DFT results

[hybrid DFT (HSE06)] CsGaCr2O8 (P-3m1, No. 164): computed minimum direct band gap = 3.93 eV
[DFT (r2SCAN)] KAg2PS4 (I-42m, No. 121), gap: HSE06, wavelength: 589, thickness: 500: computed Kane parameter E_p for the transition across the lowest direct bandgap = 0.00 eV
[DFT (r2SCAN)] β-iron tetraphosphide: formation energy per atom = -0.31 eV atom⁻¹
[r²SCAN+rVV10] NaSnAs (P6_3mc, No. 186): V/N = 26.8 Å^3/atom